First-principles data

With r²SCAN, we obtain for interstitial S in ScAl (Pm-3m) (under 1 bar each of H2S and H2, if no compound forms) (remark: not checked against measurements; beyond the dilute limit, so only a formal value) a base-10 logarithm of the solid solubility of sulfur at 100 °C in atoms per matrix atom of 1.0, a base-10 logarithm of the solid solubility of sulfur at 400 °C in atoms per matrix atom of -0.7 and a base-10 logarithm of the solid solubility of sulfur at 800 °C in atoms per matrix atom of -1.3.